Computed values

crystal, system, functional, remark, lower limit of the log10 uptake rate ratio (bare SiGe to Al2O3) at 400 °C, lower limit of the log10 uptake rate ratio (bare SiGe to Al2O3) at 500 °C, lower limit of the log10 uptake rate ratio (bare SiGe to Al2O3) at 600 °C, upper limit of log10 S at 400 °C (S = uptake rate on bare SiGe divided by that on Al2O3), upper limit of log10 S at 500 °C (S = uptake rate on bare SiGe divided by that on Al2O3), upper limit of log10 S at 600 °C (S = uptake rate on bare SiGe divided by that on Al2O3)
"bare Si0.5Ge0.5(100), with buckled dimers (p(2×2)) versus amorphous Al2O3 with 7.2 OH per nm²", "initial uptake of SiH2Cl2 with no inhibitor, at 10 Pa precursor", transition-state theory on rev-vdW-DF2//r²SCAN+rVV10 (no better than guessing on published processes), "this method missed its lab check on sticking probabilities; first steps on ideal surfaces, not a film's selectivity; one patch of a glass that a learned potential made; the limits are for a further step that takes 1 s or no time; the slab has a lower form; this approach missed its lab check on selectivity; uptake on Al2O3 may be too high; uptake on bare SiGe may be too low", -4.2, -5.2, -5.9, -2.8, -2.4, -2.1